Simulation summary

a collision-limit estimate on PBE0-D3(BJ) predicts that the gas-phase reaction GeH3(iBu) → GeH3 + iBu (remark: not checked against measurements) has a log10 of the upper limit to the high-pressure-limit rate constant (s⁻¹) at 200 °C of -14.6, a log10 of the upper limit to the high-pressure-limit rate constant (s⁻¹) at 300 °C of -8.7 and a log10 of the upper limit to the high-pressure-limit rate constant (s⁻¹) at 400 °C of -4.6.
a collision-limit estimate on r2SCAN-D4//PBE0-D3(BJ) predicts that the gas-phase reaction Cr(C6H6)(CO)3 → Cr(C6H6)(CO)2 + CO (remark: not checked against measurements; a ground state's spin is unsure) has a log10 of the upper limit to the high-pressure-limit rate constant (s⁻¹) at 200 °C of -5.4, a log10 of the upper limit to the high-pressure-limit rate constant (s⁻¹) at 300 °C of -1.1 and a log10 of the upper limit to the high-pressure-limit rate constant (s⁻¹) at 400 °C of 1.9.
a collision-limit estimate on ωB97M-V//PBE0-D3(BJ) predicts that the gas-phase reaction SiMe3(NSi2H6) → SiMe3 + NSi2H6 (NSi2H6: disilylamido) (remark: not checked against measurements) has a log10 of the upper limit to the high-pressure-limit rate constant (s⁻¹) at 200 °C of -34.2, a log10 of the upper limit to the high-pressure-limit rate constant (s⁻¹) at 300 °C of -24.8 and a log10 of the upper limit to the high-pressure-limit rate constant (s⁻¹) at 400 °C of -18.2.
a collision-limit estimate on PBE0-D3(BJ) gives the gas-phase reaction Cu(iPrCp)2 → Cu(iPrCp) + iPrCp (remark: not checked against measurements; the functionals disagree widely) a log10 of the upper limit to the high-pressure-limit rate constant (s⁻¹) at 200 °C of -3.3, a log10 of the upper limit to the high-pressure-limit rate constant (s⁻¹) at 300 °C of 0.9 and a log10 of the upper limit to the high-pressure-limit rate constant (s⁻¹) at 400 °C of 3.9.
a collision-limit estimate on CCSD(T)//PBE0-D3(BJ) gives the gas-phase reaction Pb(OH)3 → Pb(OH)2 + OH (remark: not checked against measurements) a log10 of the upper limit to the high-pressure-limit rate constant (s⁻¹) at 200 °C of 7.9, a log10 of the upper limit to the high-pressure-limit rate constant (s⁻¹) at 300 °C of 9.4 and a log10 of the upper limit to the high-pressure-limit rate constant (s⁻¹) at 400 °C of 10.5.
a collision-limit estimate on CCSD(T)//PBE0-D3(BJ) predicts that the gas-phase reaction SiMe3(acac) → SiMe3 + acac (acac: acetylacetonato) (remark: not checked against measurements) has a log10 of the upper limit to the high-pressure-limit rate constant (s⁻¹) at 200 °C of -25.3, a log10 of the upper limit to the high-pressure-limit rate constant (s⁻¹) at 300 °C of -17.3 and a log10 of the upper limit to the high-pressure-limit rate constant (s⁻¹) at 400 °C of -11.8.
a collision-limit estimate on r2SCAN-D4//PBE0-D3(BJ) predicts that the gas-phase reaction GaMe2(iPr) → GaMe2 + iPr (remark: not checked against measurements) has a log10 of the upper limit to the high-pressure-limit rate constant (s⁻¹) at 200 °C of -8.3, a log10 of the upper limit to the high-pressure-limit rate constant (s⁻¹) at 300 °C of -3.5 and a log10 of the upper limit to the high-pressure-limit rate constant (s⁻¹) at 400 °C of -0.2.
a collision-limit estimate on ωB97M-V//PBE0-D3(BJ) predicts that the gas-phase reaction Zn(dmap)2 → Zn(dmap) + dmap (dmap: 1-dimethylamino-2-propoxo) (remark: not checked against measurements; unsure, as CCSD(T) disagrees) has a log10 of the upper limit to the high-pressure-limit rate constant (s⁻¹) at 200 °C of -24.5, a log10 of the upper limit to the high-pressure-limit rate constant (s⁻¹) at 300 °C of -16.4 and a log10 of the upper limit to the high-pressure-limit rate constant (s⁻¹) at 400 °C of -10.7.
a collision-limit estimate on PBE0-D3(BJ) gives the gas-phase reaction Zr(OMe)3(SMe) → Zr(OMe)3 + SMe (remark: not checked against measurements) a log10 of the upper limit to the high-pressure-limit rate constant (s⁻¹) at 200 °C of -19.0, a log10 of the upper limit to the high-pressure-limit rate constant (s⁻¹) at 300 °C of -12.3 and a log10 of the upper limit to the high-pressure-limit rate constant (s⁻¹) at 400 °C of -7.5.
a collision-limit estimate on r2SCAN-D4//PBE0-D3(BJ) predicts that the gas-phase reaction YCp2(NCO) → YCp2 + NCO (remark: not checked against measurements) has a log10 of the upper limit to the high-pressure-limit rate constant (s⁻¹) at 200 °C of -39.1, a log10 of the upper limit to the high-pressure-limit rate constant (s⁻¹) at 300 °C of -29.1 and a log10 of the upper limit to the high-pressure-limit rate constant (s⁻¹) at 400 °C of -22.1.
a collision-limit estimate on r2SCAN-D4//PBE0-D3(BJ) predicts that the gas-phase reaction AlCl2(dmae) → AlCl2 + dmae (dmae: 2-dimethylaminoethoxo) (remark: not checked against measurements) has a log10 of the upper limit to the high-pressure-limit rate constant (s⁻¹) at 200 °C of -39.4, a log10 of the upper limit to the high-pressure-limit rate constant (s⁻¹) at 300 °C of -28.9 and a log10 of the upper limit to the high-pressure-limit rate constant (s⁻¹) at 400 °C of -21.5.
a collision-limit estimate on ωB97M(2)//PBE0-D3(BJ) gives the gas-phase reaction NbF4(NHtBu) → NbF4 + NHtBu (remark: not checked against measurements) a log10 of the upper limit to the high-pressure-limit rate constant (s⁻¹) at 200 °C of -16.7, a log10 of the upper limit to the high-pressure-limit rate constant (s⁻¹) at 300 °C of -10.2 and a log10 of the upper limit to the high-pressure-limit rate constant (s⁻¹) at 400 °C of -5.7.
a collision-limit estimate on ωB97M-V//PBE0-D3(BJ) gives the gas-phase reaction ZrF → Zr + F (remark: not checked against measurements; a ground state's spin is unsure; spin-orbit coupling is treated only roughly) a log10 of the upper limit to the high-pressure-limit rate constant (s⁻¹) at 200 °C of -52.6, a log10 of the upper limit to the high-pressure-limit rate constant (s⁻¹) at 300 °C of -40.7 and a log10 of the upper limit to the high-pressure-limit rate constant (s⁻¹) at 400 °C of -32.4.
a collision-limit estimate on CCSD(T)//PBE0-D3(BJ) predicts that the gas-phase reaction Cd(NEtMe)2 → Cd(NEtMe) + NEtMe (remark: not checked against measurements; the program warned about an electronic state) has a log10 of the upper limit to the high-pressure-limit rate constant (s⁻¹) at 200 °C of -12.0, a log10 of the upper limit to the high-pressure-limit rate constant (s⁻¹) at 300 °C of -6.3 and a log10 of the upper limit to the high-pressure-limit rate constant (s⁻¹) at 400 °C of -2.3.
a collision-limit estimate on PBE0-D3(BJ) predicts that the gas-phase reaction SiF3(OiPr) → SiF3 + OiPr (remark: not checked against measurements) has a log10 of the upper limit to the high-pressure-limit rate constant (s⁻¹) at 200 °C of -36.4, a log10 of the upper limit to the high-pressure-limit rate constant (s⁻¹) at 300 °C of -26.7 and a log10 of the upper limit to the high-pressure-limit rate constant (s⁻¹) at 400 °C of -19.9.
a collision-limit estimate on r2SCAN-D4//PBE0-D3(BJ) gives the gas-phase reaction TeCl(hmds) → TeCl + hmds (hmds: bis(trimethylsilyl)amido) (remark: not checked against measurements; spin-orbit coupling is treated only roughly) a log10 of the upper limit to the high-pressure-limit rate constant (s⁻¹) at 200 °C of -6.2, a log10 of the upper limit to the high-pressure-limit rate constant (s⁻¹) at 300 °C of -1.7 and a log10 of the upper limit to the high-pressure-limit rate constant (s⁻¹) at 400 °C of 1.4.